DFT results

B1 aluminum nitride, (001) face, 8.1 Å slab; PBEsol; ionization potential (IP): 4.89 eV [observed: AlN (P63mc): ionisation energy = 9.5 eV (air-exposed epitaxial film, unchanged after sputter and anneal, synchrotron ARUPS)]
tantalum pentoxide (Pmmn), (010) face, 19.7 Å slab; PBE; ionization potential (IP): 5.59 eV
BiSb3Se4Te2 (Pm), 2D form, 2L; PBEsol+D3; ionization potential (IP): 5.18 eV
tetragonal germanium dioxide, (100) face, 4.4 Å slab; PBEsol; ionization potential (IP): 8.61 eV
PbSnS2, sheet; PW91 (remark: doubtful); ionization potential (IP): 3.92 eV
ordered In0.5Ga0.5As0.75Sb0.25 (Cm), (010) face, 4.2 Å slab; PBEsol; ionization potential (IP): 5.07 eV
rh-indium oxide, (0001) face, 12.3 Å slab; HSE06@PBE; ionization potential (IP): 7.35 eV [observed: In2O3 (Ia-3): ionisation energy = 8.15 eV]
HfSnO4 (P21/m), (001) face, 13.6 Å slab; PBE; ionization potential (IP): 6.55 eV
Cs6InAs3 (P21/m), (010) surface, 12.9 Å film; HSE06@PBE; ionization potential (IP): 2.19 eV
GaBAs2 (R3m), (11-20) face, 3.7 Å slab; LDA; ionization potential (IP): 5.56 eV
scandium(III) telluride (R-3m), 2D form, 2L; r2SCAN+rVV10; ionization potential (IP): 5.50 eV
HfSSe (P2/m), 2D form, 4L; PBE+D3(BJ); ionization potential (IP): 5.70 eV
hexagonal-diamond germanium (P63/mmc), (10-10) face, H-passivated thin film, t = 10.4 Å; WC; ionization potential (IP): 4.24 eV
cadmium selenide, film with its surfaces parallel to the (110) planes, thickness ~9 Å, Te replacing the outermost Se atoms; PBE; ionization potential (IP): 5.24 eV
rock-salt lead telluride (Fm-3m), (001) face, 9.6 Å slab; LDA; ionization potential (IP): 4.73 eV [observed: PbTe (Fm-3m): ionisation energy = 5 eV (photoemission threshold)]
rutile hafnium oxide, (001) face, 8.1 Å slab; HSE06@PBE; ionization potential (IP): 6.48 eV